DFT results

GeO6SiTi (space group P2, #3), (001) plane strained biaxially by -2% / r2SCAN (remark: doubtful) / directionally averaged hole effective mass (harmonic mean) 2.794 m_e
BIn4P5 (space group Cm, #8), (001) plane strained biaxially by -2% / PBE / directionally averaged hole effective mass (harmonic mean) 0.125 m_e / total energy per atom referenced to zero strain 7.058 meV per atom / mean biaxial stress (tension positive) -2.460 GPa
rock-salt ClK / r2SCAN / directionally averaged hole effective mass (harmonic mean) 1.742 m_e / temperature of fusion (T_fus) 957.9 K; vs experiment: melting point = 773 °C (face-centered cubic, alternative reported value)
GaSeTeTl (space group Amm2, #38) / PBE / directionally averaged hole effective mass (harmonic mean) 0.611 m_e / total-energy difference E − E(ordered Fmmm) 1.407 meV per atom
SbScSe2Te (space group R3m, #160) / LDA (remark: doubtful: the gap is so narrow that the bands may be inverted) / directionally averaged hole effective mass (harmonic mean) 0.172 m_e
hexagonal BN, uniaxial strain ∥ [11-20]: -3%, transverse dimensions constant / rev-vdW-DF2 (remark: doubtful) / directionally averaged hole effective mass (harmonic mean) 0.935 m_e
Sr4ZrTi3O12 (space group Pmmm), at 6 GPa / r2SCAN / directionally averaged hole effective mass (harmonic mean) 1.208 m_e
InAlSn2O6 (space group R3) / LDA / directionally averaged hole effective mass (harmonic mean) 2.225 m_e
GeN8Si5 (space group I-4, #82), (001) plane strained biaxially by -3% / PBE (remark: doubtful) / directionally averaged hole effective mass (harmonic mean) 1.317 m_e / total energy per atom referenced to zero strain 19.27 meV per atom
ScInGa2O6 (space group R3) / LDA (remark: doubtful) / directionally averaged hole effective mass (harmonic mean) 1.874 m_e
BaSr2Zr3O9 (space group P4/mmm) / r2SCAN / directionally averaged hole effective mass (harmonic mean) 1.343 m_e
AlSb (space group F-43m), +3% biaxial strain in the (001) plane / r2SCAN / directionally averaged hole effective mass (harmonic mean) 0.179 m_e / total energy per atom referenced to zero strain 13.70 meV per atom / mean biaxial stress (tension positive) 2.411 GPa; vs experiment: unstrained AlSb (zincblende, F-43m): hole mass = 0.4 m_e (300 K)
PbS6Zn5 (space group P3m1, #156) / PBEsol+U / directionally averaged hole effective mass (harmonic mean) 0.598 m_e
GaN2Sc (space group R-3m, #166) / r2SCAN+rVV10 / directionally averaged hole effective mass (harmonic mean) 0.662 m_e / shear modulus (VRH average) 116.8 GPa / VRH-averaged elastic modulus E 299.5 GPa / C11 449.2 GPa / C12 142.2 GPa
Sn3GeSi2N8 (space group Pm), -1.5% biaxial strain in the (001) plane / PBEsol (remark: doubtful) / directionally averaged hole effective mass (harmonic mean) 3.613 m_e
Br6K2Sn (space group P21/c, #14), -1.5% biaxial strain parallel to (001), zero out-of-plane strain / vdW-DF-C09 (remark: doubtful) / directionally averaged hole effective mass (harmonic mean) 3.247 m_e
cubic SrZrO3 (space group Pm-3m), at 7.5 GPa / PBE (remark: doubtful) / directionally averaged hole effective mass (harmonic mean) 1.241 m_e
SSe2TeZn4 (space group Pm, #6) / PBE / directionally averaged hole effective mass (harmonic mean) 0.244 m_e
gamma-Si3N4 (space group Fd-3m) / PBEsol (remark: doubtful) / directionally averaged hole effective mass (harmonic mean) 0.759 m_e
vacancy-ordered double perovskite Cl6PdRb2 (space group Fm-3m, #225) / PBE (remark: doubtful) / directionally averaged hole effective mass (harmonic mean) 1.880 m_e
A-type O3Sc2 / r2SCAN (remark: doubtful) / directionally averaged hole effective mass (harmonic mean) 0.830 m_e
GeO4Sn3 (space group Cm, #8) / rev-vdW-DF2 / directionally averaged hole effective mass (harmonic mean) 0.949 m_e
CdZn2In2O6 (space group R3m), +1.6% biaxial strain in the (11-20) plane / PBEsol (remark: doubtful: the gap is so narrow that the bands may be inverted) / directionally averaged hole effective mass (harmonic mean) 0.755 m_e
O4SbTa (space group Cmmm, #65) / PBE / directionally averaged hole effective mass (harmonic mean) 1.449 m_e